Within TASK, interstitial O near the interface of SiO2 on Si(111) (0.7 Å into the Si from interface 2, bonded to 2 Si at charge 0, bonded to 2 Si at charge -2) (remark: one site in one model; one charge is only metastable; its rebonding leaves an atom further out short of a bond; the defect moves or rebonds away from this site; its depth differs with its charge; the same calculation in HSE06 missed its lab check) is found to have an ε(0/-1) − E_VBM, Si of 3.22 eV and an ε(0/-2) − E_VBM, Si of 2.23 eV.
Within TASK, a near-interface Si vacancy in HfSiO4/Si(001) (0.4 Å into the Si from interface 1, the upper (001) face of Si against HfSiO4, at a site bonded to 2 O + 2 Si) (remark: one site in one model; includes a wider rearrangement of the stack; not converged with the cell's size; the same calculation in HSE06 missed its lab check) is found to have an ε(0/-2) − E_VBM, Si of 0.92 eV.